{"formula": "Pca2_1 ZrO2 (101) slab in vacuum (8 cation layers)", "case": "polar along c, F⁻ addition (positive face) paired with O-to-F exchange (negative face), 1 of each per cell, in-plane area 37 Å²", "xc": "r2SCAN on r2SCAN+rVV10 geometries", "remark": "not checked against measurements", "surface formation energy (mean of both faces, relative to the crystal and free HF and H2O at 0 K) [J/m²]": 1.0, "E − E_ref (ref.: bulk monoclinic P21/c with isolated HF and H2O at 0 K) [meV per cation]": 336.9, "parent-crystal ΔE vs. bulk monoclinic (P21/c) [meV per cation]": 50.0, "energy of reaction of HF with the clean slab to give surface charges and H2O, per charge pair (negative if downhill) [eV]": -4.209, "difference in vacuum energy level, positively poled face minus negatively poled face [eV]": -0.67}
{"formula": "Pca2_1 Hf0.5Zr0.5O2 (111) slab in vacuum (5 cation layers)", "case": "polarization along the c axis, alternating Hf/Zr layers, NH2⁻ added to the positive side and H⁺ to the negative side, 1 of each per 45 Å² surface cell", "xc": "PBEsol on r2SCAN+rVV10 geometries", "remark": "not checked against measurements", "surface formation energy (mean of both faces, relative to the crystal and free NH3 at 0 K) [J/m²]": 1.0, "ΔE vs. bulk m-phase (P21/c) and free NH3 at 0 K [meV per cation]": 349.2, "parent-crystal ΔE vs. bulk monoclinic (P21/c) [meV per cation]": 55.2, "reaction energy relative to the bare film per pair of charges added to the surfaces, with uptake of NH3 (negative if favorable) [eV]": -1.770}
{"formula": "a free-standing (101) film of 6 cation layers cut from rutile (P42/mnm) SnO2", "case": "at -2% biaxial strain, bare", "xc": "r2SCAN+rVV10", "remark": "not checked against measurements", "surface formation energy (mean of both faces, relative to the equally strained crystal) [J/m²]": 1.9, "energy relative to the bulk rutile (P42/mnm) phase without strain [meV per cation]": 541.5, "energy of the equally strained crystal that it was cut from relative to the bulk rutile (P42/mnm) phase without strain [meV per cation]": 31.4, "vacuum-level difference ΔE_vac between the two sides (absolute value) [eV]": 0.00}
{"formula": "(112) Al3Ti surface", "sg": "I4/mmm", "case": "axes: 3.8 × 3.8 × 8.6 Å", "xc": "r2SCAN+rVV10//rev-vdW-DF2", "remark": "not checked against measurements", "surface formation energy [J/m²]": 1.8}
{"formula": "NiAl", "sg": "Pm-3m", "case": "(210) surface, outer planes as cut: Ni/Al/Ni/Al at depths of 0.0/0.6/1.3/1.9 Å", "xc": "RPBE//rev-vdW-DF2", "remark": "not checked against measurements", "surface formation energy (at mid-range chemical potentials) [J/m²]": 1.9}
{"formula": "MoSi2", "case": "(1 1 -1) facet, C11b structure, unreconstructed, vicinal to (110), third lowest-energy edge termination in PBEsol at midway chemical potentials, whose least coordinated atom is Mo with 5 neighbours, with 1 fewer Si atom per period than the crystal and its terraces would have", "xc": "RPBE on rescaled PBEsol geometries", "remark": "not checked against measurements", "surface formation energy (chemical potentials midway between the pure elements' limits) [J/m²]": 2.4}
{"formula": "a free-standing (-111) film of 5 cation layers cut from monoclinic (P21/c) HfO2", "case": "with 1 HCl taken up on each face per 44 Å² cell", "xc": "r2SCAN+rVV10", "remark": "not checked against measurements", "surface formation energy (mean of both faces, relative to the crystal and free HCl at 0 K) [J/m²]": 0.7, "ΔE vs. bulk m-phase (P21/c) and free HCl at 0 K [meV per cation]": 185.5, "adsorption energy per HCl relative to the bare film (negative if favorable) [eV]": -2.236}
{"formula": "a free-standing (100) film of 4 cation layers cut from rock salt (Fm-3m) AlN", "case": "bare", "xc": "PBEsol on r2SCAN+rVV10 geometries", "remark": "not checked against measurements", "surface formation energy (mean of both faces) [J/m²]": 1.5, "total energy with respect to the bulk wurtzite structure (space group P63mc) [meV per cation]": 590.6, "energy of the crystal that it was cut from relative to the bulk wurtzite (P63mc) phase [meV per cation]": 207.2, "vacuum-level difference ΔE_vac between the two sides (absolute value) [eV]": 0.00}
{"formula": "freestanding (01-12)-oriented α-Al2O3 (corundum structure, R-3c) film 8 cation layers thick", "case": "3 adsorbed H2O per face per 24 Å² surface unit cell, indices based on a 4.8 × 4.8 × 13.0 Å unit cell", "xc": "PBEsol on r2SCAN+rVV10 geometries", "remark": "the same calculation in r2SCAN+rVV10 missed its lab check", "surface formation energy (mean of both faces, relative to the crystal and free H2O at 0 K) [J/m²]": -0.8, "adsorption energy per H2O relative to the bare film (negative if favorable) [eV]": -1.308}
{"formula": "isolated slab of 5 cation layers cleaved from bulk rutile GeO2 (P42/mnm) along the (100) plane", "case": "adsorbate-free", "xc": "LDA on r2SCAN+rVV10 geometries", "remark": "not checked against measurements", "surface formation energy (mean of both faces) [J/m²]": 1.4, "relative energy with respect to the bulk rutile phase (P42/mnm) [meV per cation]": 433.0, "vacuum-level difference ΔE_vac between the two sides (absolute value) [eV]": 0.00}
{"formula": "(100) Ni2Si surface", "sg": "Pnma", "case": "outer planes as cut: Ni/Ni/Ni/Si at depths of 0.0/0.4/1.1/1.3 Å, axes: 5.0 × 3.7 × 7.0 Å", "xc": "r2SCAN+rVV10//rev-vdW-DF2", "remark": "not checked against measurements", "surface formation energy (at mid-range chemical potentials) [J/m²]": 2.6}
{"formula": "TiSi2", "sg": "Fddd", "case": "(131) surface, outer planes as cut: TiSi2/TiSi2/TiSi2/TiSi2 at depths of 0.0/0.6/2.3/2.9 Å, axes: 4.8 × 8.3 × 8.5 Å", "xc": "optB88-vdW//rev-vdW-DF2", "remark": "not checked against measurements; in this method the crystal is unstable against its neighbouring phases", "surface formation energy [J/m²]": 1.8}
{"formula": "isolated slab of 6 cation layers cleaved from bulk rutile TiO2 (P42/mnm) along the (100) plane", "case": "2×2 surface unit cell, area 54 Å², HCl adsorbed on both sides, 3 on each", "xc": "one-shot HSE06 on r2SCAN+rVV10 orbitals and geometries", "remark": "not checked against measurements", "surface formation energy (mean of both faces, relative to the crystal and free HCl at 0 K) [J/m²]": 0.2, "adsorption energy per HCl relative to the bare film (negative if favorable) [eV]": -0.592}
{"formula": "a free-standing (11-20) film of 10 cation layers cut from wurtzite (P63mc) GaN", "case": "in-plane lattice relaxed, with areas as cut, bare", "xc": "r2SCAN+rVV10", "remark": "not checked against measurements", "surface formation energy (mean of both faces) [J/m²]": 2.2, "total energy with respect to the bulk wurtzite structure (space group P63mc) [meV per cation]": 391.5, "vacuum-level difference ΔE_vac between the two sides (absolute value) [eV]": 0.00}
{"formula": "unsupported (100) thin film of β-phase (C2/m) Ga2O3 with a thickness of 6 cation layers", "case": "indexing cell 12.2 × 3.0 × 5.8 Å, surface cell 2×1, H2O coverage per face: 1 per 35 Å²", "xc": "one-shot HSE06 on r2SCAN+rVV10 orbitals and geometries", "remark": "the same calculation in r2SCAN+rVV10 missed its lab check", "surface formation energy (mean of both faces, relative to the crystal and free H2O at 0 K) [J/m²]": 0.3, "adsorption energy per H2O relative to the bare film (negative if favorable) [eV]": -0.490}
{"formula": "isolated ZnO(10-10) slab of 6 cation planes built from the P6_3mc wurtzite phase", "case": "2×1 cell, with 1 × (O replaced by 2 Cl) on each face per 34 Å² cell", "xc": "PBEsol on r2SCAN+rVV10 geometries", "remark": "not checked against measurements", "surface formation energy (mean of both faces, relative to the crystal and free HCl and H2O at 0 K) [J/m²]": 0.0, "energy relative to the bulk wurtzite (P63mc) phase and free HCl and H2O at 0 K [meV per cation]": -1.2, "energy of the exchange reaction between the bare film and HCl, evolving H2O, per O replaced by 2 Cl (negative if exothermic) [eV]": -2.111, "vacuum-level difference ΔE_vac between the two sides (absolute value) [eV]": 0.01}
{"formula": "(101) NbAl3 surface", "sg": "I4/mmm", "case": "outer planes as cut: Al/Al/Nb/Al at depths of 0.0/0.9/1.8/2.6 Å, axes: 3.8 × 3.8 × 8.6 Å", "xc": "r2SCAN+rVV10//rev-vdW-DF2", "remark": "not checked against measurements", "surface formation energy (at mid-range chemical potentials) [J/m²]": 2.2}
{"formula": "(701) Cu surface", "sg": "Fm-3m", "case": "vicinal to (100), no surface reconstruction", "xc": "PBEsol", "remark": "not checked against measurements", "surface formation energy [J/m²]": 1.9, "lab value": "Cu (Fm-3m): mean surface energy = 1.65 J/m² (solid-vapor)"}
{"formula": "freestanding MgO thin film with (110) surfaces and 10 cation layers derived from the Fm-3m rocksalt structure", "case": "2×2 surface unit cell, area 50 Å², H2O adsorbed on both sides, 1 on each", "xc": "PBEsol on r2SCAN+rVV10 geometries", "remark": "the same calculation in r2SCAN+rVV10 missed its lab check", "surface formation energy (mean of both faces, relative to the crystal and free H2O at 0 K) [J/m²]": 1.6, "adsorption energy per H2O relative to the bare film (negative if favorable) [eV]": -2.402}
{"formula": "Pd2Si", "sg": "P-62m", "case": "(0001) surface, outer planes as cut: Pd3Si2/Pd3Si/Pd3Si2/Pd3Si at depths of 0.0/1.7/3.5/5.2 Å", "xc": "RPBE//rev-vdW-DF2", "remark": "not checked against measurements", "surface formation energy (at mid-range chemical potentials) [J/m²]": 1.1}
{"formula": "(320) Ta surface", "sg": "Im-3m", "case": "vicinal to (110), no surface reconstruction", "xc": "r2SCAN+rVV10 on rescaled PBEsol geometries", "remark": "not checked against measurements", "surface formation energy [J/m²]": 2.9, "lab value": "Ta (Im-3m): mean surface energy = 2.5 J/m² (at the melting point)"}
{"formula": "free-standing fluorite (Fm-3m) CeO2(111) slab with 5 cation layers", "case": "H2O adsorbed on both faces, 7 per 51 Å² on each", "xc": "one-shot HSE06 on r2SCAN+rVV10 orbitals and geometries", "remark": "the same calculation in r2SCAN+rVV10 missed its lab check", "surface formation energy (mean of both faces, relative to the crystal and free H2O at 0 K) [J/m²]": -0.5, "adsorption energy per H2O relative to the bare film (negative if favorable) [eV]": -0.605}
{"formula": "(112) Al3Ta surface", "sg": "I4/mmm", "case": "axes: 3.8 × 3.8 × 8.6 Å", "xc": "rev-vdW-DF2", "remark": "not checked against measurements", "surface formation energy [J/m²]": 1.8}
{"formula": "Mo", "sg": "Im-3m", "case": "(4 3 -1) facet, vicinal to (110), no surface reconstruction", "xc": "LDA on rescaled PBEsol geometries", "remark": "not checked against measurements", "surface formation energy [J/m²]": 3.4}
{"formula": "(001) WSi2 surface", "sg": "I4/mmm", "case": "outer planes as cut: Si/Si/W/Si at depths of 0.0/1.3/2.6/3.9 Å, axes: 3.2 × 3.2 × 7.9 Å", "xc": "rev-vdW-DF2", "remark": "not checked against measurements", "surface formation energy (at mid-range chemical potentials) [J/m²]": 2.9, "surface formation energy (Si-poor limit) [J/m²]": 3.3, "surface formation energy (Si-rich limit) [J/m²]": 2.6}